Computed values

* low-cristobalite SiO2(101) (single-silanol coverage: 4.9 nm⁻²), band of the umbrella of CH3 bonded to N (6 modes per cell) at the reacting site after the step Al-O-H* + Hf(NMe2)4 → Al-O-Hf(NMe2)3* + HNMe2 (earlier: AlMe3 monomer binds at O-H and loses Me as CH4, then H2O replaces the grafted group's Me with OH, releasing CH4 (twice)), 1.6 nm² per periodic cell: r2SCAN+rVV10 (remark: such values missed their lab check in r2SCAN+rVV10; the product may have lower forms) mean harmonic wavenumber weighted by IR intensity 1450 cm-1, harmonic wavenumber after deuteration (H → D) 1096 cm-1
* trinickel silicide (space group Pm-3m, No. 221), solute Mo atoms, rich limits from the elemental reference phases or the onset of spontaneous vacancy formation, neglecting secondary compound phases: RPBE on r2SCAN geometries (remark: not checked against measurements) activation energy for interstitial diffusion at equilibrium under Ni-rich conditions, referenced to the most stable site 5.48 eV, activation energy for interstitial diffusion at equilibrium under Si-rich conditions, referenced to the most stable site 4.69 eV
* rutile SnO2 (space group P42/mnm), Nb on Sn's site next to Zn on Sn's site, charge 0, spin 1/2, about Cs symmetry, nucleus: Sn with 6 O at 2.04 to 2.09 Å, 4.82 Å from the atom with the most spin, mean of 2 alike: PBEsol on HSE06 geometries net unpaired spin inside the atomic Voronoi polyhedron -0.001 electrons
* diffusion of the pair of substitutional Cl and a vacancy on Ru sites along the Σ9 (221)[1-10] symmetric tilt grain boundary in CsCl-type RuAl: DFT-PBEsol (remark: not checked against measurements) segregation energy relative to the same defect in bulk RuAl (negative = favourable) -2.81 eV
* bare monoclinic ZrO2(-111), F atom (bonded to S, and to Zr of the surface) of intact adsorbed SF6, coverage 0.75 per nm²: HSE06 ΔSCF on r2SCAN+rVV10 geometries (remark: not checked against measurements; less sure, as electrons probably drifted into a level that the hole pulls down) F 1s core-level shift (CLS) from the line of F bound to S in gas-phase SF6 -0.73 eV
* In-Zn-O in the amorphous phase (In:Zn at. ratio 2:1), O atom (bonded to 3 In and 1 Zn; 2.68 Å from the defect) at interstitial H (charge +1; as a hydroxyl; nearest metals In at 2.6 Å, In at 2.7 Å, In at 3.0 Å, In at 3.1 Å and In at 3.1 Å): LAK on r2SCAN geometries (remark: such values missed their lab check; a learned potential made the glass; includes a lasting rearrangement of the glass) nuclear quadrupole coupling constant C_Q of ¹⁷O 2.17 MHz
* missing O atom near the SiO2-on-4H-SiC interface on the polar faces (model 3), 4.4 Å into amorphous SiO2 from interface 2 (C face, (000-1), of 4H-SiC), site bonded to 2 Si: HISS (remark: one site in one model; shallow levels aren't counted) q (stable for all EF in the 4H-SiC gap) 0.00 e
* AlSb (110) surface, otherwise clean, reaction C2H5* → H* + C2H4(g) (β-hydride elimination; the group's β H atom goes to a surface Sb atom that is bonded to its site) at two bonded surface atoms (Al-C2H5 and bare Sb), in-plane supercell area 1.61 nm²: transition-state theory on RPBE//r2SCAN+rVV10 (remark: not checked against measurements) log k (base 10, s⁻¹), 400 °C -0.1, log k (base 10, s⁻¹), 550 °C 2.3, log k (base 10, s⁻¹), 700 °C 3.9